First-principles data

tetragonal Hg2TeS (P4/mmm)
functional: GGA-PBE
density: 9.539 g/cm³
mean distance to the nearest neighbour: 3.075 Å
lattice constant a: 3.490 Å
lattice constant c: 8.015 Å
mean distance from the Hg site to its 13 nearest neighbours: 3.289 Å

rhombohedral Au3FeZr2 (R-3m)
functional: EAM (force field)
bulk modulus: 171 GPa

trigonal NiPdCoSi6 (P3m1)
functional: LDA
density of states within about 0.2 eV of the Fermi level: 0.215 states/eV per atom

tetragonal SnGeSi14 (P-42m)
functional: GGA-PBE
remark: doubtful: it includes the strain energy of another functional's geometry
formation energy: 0.0 eV/atom